According to BEEF-vdW, orthorhombic HgCuTeI [#51] (compare: mixture) (remark: relaxed again to a c axis 7% longer than its try's) has an E_f (BEEF-vdW) of -0.121 eV atom⁻¹, a BEEF-vdW ensemble standard deviation of the formation energy of 0.066 eV atom⁻¹, a spread in the energy relative to the mixture of competing phases of 15 meV per atom and an ensemble fraction with E < E(competing-phase mixture) of 63 %.
At the BEEF-vdW level, cubic AlZnAu [#216] (compare: mixture) shows an E_f (BEEF-vdW) of -0.206 eV atom⁻¹, a BEEF-vdW ensemble standard deviation of the formation energy of 0.173 eV atom⁻¹, a spread in the energy relative to the mixture of competing phases of 47 meV per atom and an ensemble fraction with E < E(competing-phase mixture) of 22 %.
At the BEEF-vdW level, monoclinic InCd8Ni9Mn3 [#6] (compare: mixture) shows an E_f (BEEF-vdW) of 0.022 eV atom⁻¹, a BEEF-vdW ensemble standard deviation of the formation energy of 0.061 eV atom⁻¹, a spread in the energy relative to the mixture of competing phases of 19 meV per atom and an ensemble fraction with E < E(competing-phase mixture) of 0.00 %.
At the BEEF-vdW level, tetragonal Ag3Sc [#139] (compare: mixture) shows an E_f (BEEF-vdW) of -0.171 eV atom⁻¹, a BEEF-vdW ensemble standard deviation of the formation energy of 0.083 eV atom⁻¹, a spread in the energy relative to the mixture of competing phases of 6 meV per atom and an ensemble fraction with E < E(competing-phase mixture) of 0.00 %.
At the BEEF-vdW level, triclinic Ca15Ge9O32 [#1] (compare: mixture) shows an E_f (BEEF-vdW) of -2.545 eV atom⁻¹, a BEEF-vdW ensemble standard deviation of the formation energy of 0.244 eV atom⁻¹, a spread in the energy relative to the mixture of competing phases of 6 meV per atom and an ensemble fraction with E < E(competing-phase mixture) of 1 %.
At the BEEF-vdW level, monoclinic BeMn16Ca7As16 [#6] (compare: mixture) shows an E_f (BEEF-vdW) of -0.561 eV atom⁻¹, a BEEF-vdW ensemble standard deviation of the formation energy of 0.193 eV atom⁻¹, a spread in the energy relative to the mixture of competing phases of 11 meV per atom and an ensemble fraction with E < E(competing-phase mixture) of 0.00 %.
In the lab, Al4La (phase not stated) shows a formation enthalpy of -0.366 eV/atom (298 K). According to BEEF-vdW, tetragonal Al4La [#139] (compare: mixture) has an E_f (BEEF-vdW) of -0.352 eV atom⁻¹, a BEEF-vdW ensemble standard deviation of the formation energy of 0.096 eV atom⁻¹, a spread in the energy relative to the mixture of competing phases of 30 meV per atom and an ensemble fraction with E < E(competing-phase mixture) of 32 %.
According to BEEF-vdW, kappa-phase Os4Hf9B (compare: mixture) has an E_f (BEEF-vdW) of -0.394 eV atom⁻¹, a BEEF-vdW ensemble standard deviation of the formation energy of 0.028 eV atom⁻¹, a spread in the energy relative to the mixture of competing phases of 46 meV per atom and an ensemble fraction with E < E(competing-phase mixture) of 1 %.
According to BEEF-vdW, orthorhombic Cu2BaTe2 [#62] (compare: mixture) has an E_f (BEEF-vdW) of -0.752 eV atom⁻¹, a BEEF-vdW ensemble standard deviation of the formation energy of 0.103 eV atom⁻¹, a spread in the energy relative to the mixture of competing phases of 38 meV per atom and an ensemble fraction with E < E(competing-phase mixture) of 22 %.
At the BEEF-vdW level, orthorhombic WTa2CsTeSe3S2 [#25] (compare: mixture) shows an E_f (BEEF-vdW) of -0.816 eV atom⁻¹, a BEEF-vdW ensemble standard deviation of the formation energy of 0.093 eV atom⁻¹, a spread in the energy relative to the mixture of competing phases of 11 meV per atom and an ensemble fraction with E < E(competing-phase mixture) of 0.00 %.
According to BEEF-vdW, Ni11Ge3Si3 [Pmn21] (compare: mixture) has an E_f (BEEF-vdW) of -0.370 eV atom⁻¹, a BEEF-vdW ensemble standard deviation of the formation energy of 0.113 eV atom⁻¹, a spread in the energy relative to the mixture of competing phases of 6 meV per atom and an ensemble fraction with E < E(competing-phase mixture) of 0.00 %.